First-principles data

Within rev-vdW-DF2, the dissociation of adsorbed CHC(O)CHCC into adsorbed CCCHC(C)O and H on Rh(100) is found to have a C–H distance in the transition state, breaking bond of 1.45 Å, a magnitude of the imaginary frequency at the transition state in the rigid-slab approximation of 536 cm-1, a net Bader charge on the adsorbate in the activated complex of -0.90 e and a change in forward activation energy on including zero-point energy of -0.17 eV.
Within rev-vdW-DF2, the reaction Mo(PhEt)2* → Mo(cyclo[C(CHCH3)CHCHCHCHCH])(PhEt)* + H* on Mo(321) precovered with 7.8 H per nm² (1.67 nm² cell, PhEt: ethylbenzene) is found to have a C–H distance in the transition state, breaking bond of 1.68 Å, a magnitude of the imaginary frequency at the transition state in the rigid-slab approximation of 736 cm-1, a net Bader charge on the adsorbate in the activated complex of -1.64 e and a change in forward activation energy on including zero-point energy of -0.16 eV.